Computed values

RbO2Cl (Cmcm) by DFT (r2SCAN) → density 3.168 g/cm³, mean distance to the nearest neighbour 1.918 Å, lattice constant a 6.344 Å, lattice constant b 6.465 Å, lattice constant c 7.817 Å, mean distance from the Rb site to its 8 nearest neighbours 3.043 Å
GaAl3As3Sb (Cm, monoclinic), biaxially strained by -1.5% in the (100) plane by mTASK → calculated band gap 1.7 eV
InAl2AsBi2 (P3m1, trigonal), same cell size and shape as InAl2AsSb2 by DFT (r2SCAN) → mean distance to the nearest neighbour 2.627 Å, mean distance from the Bi site to its 4 nearest neighbours 2.714 Å
Nb2PdNiZn2In2 (P-4m2, tetragonal) by DFT (LDA) → calculated band gap 0.0 eV
ScMgAl (Imma, orthorhombic) by hybrid DFT (HSE06) → energy of formation -0.2 eV per atom
ordered GaP0.75As0.25 (R3m, rhombohedral) by PET-OMAD-S (machine-learned potential) → mean lattice thermal conductivity at 300 K 32.88 W/(m K), lattice thermal conductivity across the c axis at 300 K 37.38 W/(m K), mean lattice thermal conductivity at 300 K with a single isotope of each element 34.07 W/(m K)
La4Ga4SeS (C2/m, monoclinic) by DFT (r2SCAN) → density of states within about 0.2 eV of the Fermi level 0.326 states/eV per atom
InGa3PSb2As (Pmm2, orthorhombic), -3% uniaxial deformation along [001] by DFT (LDA) → volume 25 Å³ per atom